First-principles data

MgZn3Se4 (P-43m), B on Zn's site, an ordered alloy | HSE | distance from the B atom to its nearest neighbour, Se (charge +1) 2.12 Å | displacement of the B atom from the lattice site (charge +1) 0.03 Å